DFT results

SrCaZn3 (Cmcm) was studied in DFT-r2SCAN (remark: metallic, and in good metals electrons carry most of the heat), where its κe (Wiedemann–Franz, 300 K) equals 26 W m⁻¹ K⁻¹, its Pugh's ductility index (B/G) equals 2.42, its longitudinal wave velocity equals 3.68 km/s, its transverse wave speed cT equals 1.90 km/s, its mean sound speed equals 2.13 km/s, its Debye temp. equals 215 K and its minimum lattice thermal conductivity κ_min equals 0.48 W m⁻¹ K⁻¹.
HfZnGa (Imma, no. 74) was studied in DFT-r2SCAN, where its n(Hf 5d) per atom summed over filled states equals 3.3, its centroid of the occupied Hf 5d PDOS (EF = 0) equals -1.84 eV, its n(Zn 3d) per atom summed over filled states equals 9.9, its centroid of the occupied Zn 3d PDOS (EF = 0) equals -7.63 eV, its n(Ga 4s) per atom summed over filled states equals 1.1 and its centroid of the occupied Ga 4s PDOS (EF = 0) equals -7.30 eV.